Computed values

r2SCAN with semicore states predicts that a Ga atom (bonded to 4 O at 1.82 to 1.87 Å) (the 2nd highest in coupling of 3 such) in amorphous InGaZnO4 of low density (5.53 g/cm³) (defect-free, quenched sample 1) (remark: such values missed their lab check; a learned potential made the glass) has a C_Q (e²qQ/h) of ⁷¹Ga of 14.3 MHz.